Computed values

r²SCAN-D4/SMD//B3LYP-D4 predicts that the aqueous cleavage of the Ge-O bond of Ge(OH)3-OGe(OH)3 (a cluster model of GeO2) by F⁻ (4 further explicit waters, etchant at 1 mol/L, associative path) (remark: this method missed its lab check) has a Gibbs free energy of association of the separated reactants into the reactant complex at 25 °C of -22.6 kJ/mol, a relative Gibbs energy of TS1 (Ge-F formation, 25 °C, separated reactants taken as zero) of -7.3 kJ/mol, a free-energy difference at 25 °C (first intermediate, an adduct, minus separated reactants) of -23.7 kJ/mol, a Gibbs free energy of the second transition state (H transfer) relative to the separated reactants at 25 °C of 21.7 kJ/mol, a second-intermediate free energy referenced to the free reactants (adduct, 25 °C) of 25.6 kJ/mol and a Gibbs energy ΔG at 25 °C of transition state 3 (germanium–oxygen bond cleavage accompanied by hydrogen transfer) referenced to infinitely separated reactants of 24.9 kJ/mol.

ωB97M-V/SMD//B3LYP-D4 gives OH⁻-induced splitting of In(OH)2(H2O)-PH2 (InP model cluster) at its In–P bond under aqueous conditions (hydrolysis reaction, 6 additional explicit waters, etchant concentration 1 mol/L) (remark: this method missed its lab check; includes the metal's uptake of water; the metal may hold too few waters) a Gibbs free energy of association of the separated reactants into the reactant complex at 25 °C of -47.0 kJ/mol, a G_rel(TS1), separated-reactant reference, In–P cleavage, 25 °C of 52.2 kJ/mol, an Int free energy relative to the separate reactants at 25 °C (bond broken, no new non-water group on the metal) of 40.8 kJ/mol, a Gibbs free energy of the second transition state (H transfer) relative to the separated reactants at 25 °C of 45.9 kJ/mol and a G_rel of the product complex (25 °C, reference: infinitely separated reactants) of -17.8 kJ/mol.

r²SCAN-D4/SMD//B3LYP-D4 predicts that the breaking of the silicon-silicon bond in SiH(SiH3)2-SiH3 (a molecular model of silicon) by the OH⁻ ion in water (associative pathway, 2 additional explicit waters, etchant concentration 1 mol/L) (remark: this method missed its lab check) has a Gibbs free energy of association of the separated reactants into the reactant complex at 25 °C of 29.4 kJ/mol, a relative Gibbs energy of TS1 (Si-O formation, 25 °C, separated reactants taken as zero) of 40.9 kJ/mol, a free-energy difference at 25 °C (first intermediate, an adduct, minus separated reactants) of 24.8 kJ/mol, a ΔG(TS2, Si–Si cleavage) vs. separated reactants at 25 °C of 52.2 kJ/mol, a G(INT2) − G(separated reactants) at 25 °C (bond broken, new group on the center) of 38.3 kJ/mol and a Gibbs energy ΔG of transition state 3 (hydrogen transfer step) with respect to infinitely separated reactants at 25 °C of 30.8 kJ/mol.

ωB97M-V/C-PCM//B3LYP-D4 predicts that aqueous-phase oxidation by the HO2⁻ anion of the Ge–H bond in SiGe modeled as a Ge(GeH3)(SiH3)2–H cluster (one-step oxidation, [etchant] = 1 M, 3 extra explicit H2O) (remark: this method missed its lab check) has a Gibbs free energy of association of the separated reactants into the reactant complex at 25 °C of 28.4 kJ/mol and a G_rel of the product complex (25 °C, reference: infinitely separated reactants) of -324.9 kJ/mol.

ωB97M-V/C-PCM//B3LYP-D4 predicts that the aqueous cleavage of the Ge-O bond of Ge(GeH3)(OH)2-OGeH3 (a cluster model of germanium's native oxide) by water (pure water, 3 explicit water molecules added, via the associative pathway) (remark: this method missed its lab check) has a Gibbs free energy of association of the separated reactants into the reactant complex at 25 °C of 18.0 kJ/mol, a Gibbs free energy of the first transition state (Ge-O bond formation and 2 H transfers) relative to the separated reactants at 25 °C of 86.5 kJ/mol, a ΔGIM relative to the sum of the isolated reactants (adduct intermediate, T = 25 °C) of 32.3 kJ/mol and a G_rel of the product complex (25 °C, reference: infinitely separated reactants) of 22.5 kJ/mol.

ωB97M-V/SMD//B3LYP-D4 gives the aqueous oxidation of the Si-Si bond of SiF3-SiH2BH3⁻ (a cluster model of boron-doped silicon) by peracetic acid (3 further explicit waters, etchant at 1 mol/L, multistep oxidation) (remark: this method missed its lab check) a Gibbs free energy of association of the separated reactants into the reactant complex at 25 °C of 22.8 kJ/mol, a ΔGIM relative to the sum of the isolated reactants (adduct intermediate, T = 25 °C) of 54.1 kJ/mol, a relative Gibbs energy of TS2 at 25 °C (forming Si-O, breaking Si-Si and O-O, transferring H, separated reactants = 0) of 71.6 kJ/mol and a G_rel of the product complex (25 °C, reference: infinitely separated reactants) of -502.4 kJ/mol.

PBE0-D3(BJ)/SMD//B3LYP-D4 gives the SiF3-CH=CH2 Si-C bond cleaved by OH⁻ in water (cluster model of an as-made or plasma-treated low-k film) (associative pathway, 3 additional explicit waters, etchant concentration 1 mol/L) (remark: this method missed its lab check) a Gibbs free energy of association of the separated reactants into the reactant complex at 25 °C of 33.7 kJ/mol, a free-energy difference at 25 °C (first intermediate, an adduct, minus separated reactants) of -52.7 kJ/mol, a G(TS2) − ΣG(isolated reactants) for the Si–O bond-forming step at 25 °C of -8.3 kJ/mol, a second-intermediate free energy referenced to the free reactants (adduct, 25 °C) of -8.1 kJ/mol, a Gibbs energy of the third transition state relative to the separated reactants (Si-C breaking and H transfer, 25 °C) of 72.1 kJ/mol and a G_rel of the product complex (25 °C, reference: infinitely separated reactants) of -139.6 kJ/mol.

PBE0-D3(BJ)/SMD//B3LYP-D4 gives Si-Si bond oxidation by H2O2 in water (silicon cluster model SiH2(SiH3)-SiH3) (extra explicit H2O: 2, etchant: 1 mol/L, reaction type: multistep oxidation) (remark: this method missed its lab check) a Gibbs free energy of association of the separated reactants into the reactant complex at 25 °C of 23.8 kJ/mol, a relative Gibbs energy of TS1 (Si-O formation, 25 °C, separated reactants taken as zero) of 122.0 kJ/mol, an intermediate Gibbs free energy w.r.t. reactants at infinite separation (unbroken bond, 25 °C) of 111.1 kJ/mol, a Gibbs free energy of TS2 (Si–O bond formation, Si–Si and O–O bond cleavage) relative to the separated reactants at 25 °C of 113.6 kJ/mol and a G_rel of the product complex (25 °C, reference: infinitely separated reactants) of -441.5 kJ/mol.

r²SCAN-D4/SMD//B3LYP-D4 gives the aqueous oxidation of the Si-P bond of Si(OH)3-PH2 (a cluster model of phosphorus-doped silicon) by H2O2 (extra explicit H2O: 3, etchant: 1 mol/L, reaction type: multistep oxidation) (remark: this method missed its lab check) a Gibbs free energy of association of the separated reactants into the reactant complex at 25 °C of 14.8 kJ/mol, a ΔGIM relative to the sum of the isolated reactants (adduct intermediate, T = 25 °C) of 68.3 kJ/mol, a Gibbs energy of the second transition state relative to the separated reactants, P-O forms, Si-P breaks, O-O breaks and 2 H transfers, 25 °C of 59.0 kJ/mol and a G_rel of the product complex (25 °C, reference: infinitely separated reactants) of -417.8 kJ/mol.

ωB97M-V/SMD//B3LYP-D4 predicts that Si–H bond cleavage in Si(OH)3-H via acid hydrolysis with H3O⁺ in water (associative pathway, 3 additional explicit waters, etchant concentration 1 mol/L) (remark: this method missed its lab check; probably too high, as the hydronium must stay beside the bond) has a Gibbs free energy of association of the separated reactants into the reactant complex at 25 °C of 29.4 kJ/mol, a free-energy difference at 25 °C (first intermediate, an adduct, minus separated reactants) of 62.7 kJ/mol, a second-intermediate free energy referenced to the free reactants (adduct, 25 °C) of 65.6 kJ/mol and a Gibbs energy of the third transition state relative to the separated reactants (Si-H breaks and 2 H transfers, 25 °C) of 121.0 kJ/mol.

r²SCAN-D4/SMD//B3LYP-D4 gives H3PO4-promoted Si–O bond cleavage by water in the aluminum silicate cluster Si(OH)3-OAl(OH)2(H2O) in aqueous solution (associative pathway, 3 additional explicit waters, etchant concentration 1 mol/L) (remark: this method missed its lab check; includes the metal's uptake of water; the metal may hold too few waters; forms with a further bridge, which can be much lower, were left out) a Gibbs free energy of association of the separated reactants into the reactant complex at 25 °C of -41.1 kJ/mol, a ΔG‡(TS1) vs. separated reactants (Si–O formation + H transfer, 25 °C) of 27.1 kJ/mol, a free-energy difference at 25 °C (first intermediate, an adduct, minus separated reactants) of 23.6 kJ/mol, a Gibbs free energy of the second transition state (H transfer) relative to the separated reactants at 25 °C of 36.8 kJ/mol, a second-intermediate free energy referenced to the free reactants (adduct, 25 °C) of 12.3 kJ/mol and a ΔG(separated reactants → Si-O cleavage TS3) at 25 °C of 21.2 kJ/mol.

DLPNO-CCSD(T)/CBS//B3LYP-D4 plus ωB97M-V/SMD solvation predicts that the aqueous cleavage of the Si-O bond of SiF3-OSiH3 (a cluster model of SiO2) by H3PO4 (no further explicit waters, etchant at 1 mol/L, associative path) (remark: this method missed its lab check) has a Gibbs free energy of association of the separated reactants into the reactant complex at 25 °C of 26.0 kJ/mol, a relative Gibbs energy of TS1 (Si-O formation, 25 °C, separated reactants taken as zero) of 34.8 kJ/mol, a free-energy difference at 25 °C (first intermediate, an adduct, minus separated reactants) of 29.7 kJ/mol, a second-intermediate free energy referenced to the free reactants (adduct, 25 °C) of 53.2 kJ/mol, a ΔG(separated reactants → Si-O cleavage TS3) at 25 °C of 62.0 kJ/mol and a G_rel of the product complex (25 °C, reference: infinitely separated reactants) of 44.0 kJ/mol.